Computed values

hybrid DFT (HSE06) gives NbV7B8 in C2 (+1% biaxial strain in the (001) plane) a N(E) within ~0.4 eV of EF of 0.271 states/eV per atom.

DFT (r2SCAN) predicts that hexagonal TiBi in P63/mmc (starting prototype: NiAs) has a crystal density of 8.937 g/cm^3, an average distance from each atom to its closest neighbor of 2.885 Å, a cell parameter a of 4.210 Å, a c lattice constant of 6.219 Å and a minimum distance from Bi to any other atom of 2.885 Å.